Calculated properties

Q: What does PBEsol give for Bi2Ca2Ba in Cmc2_1, #36?
A: The cell volume per atom is 36 Å^3/atom.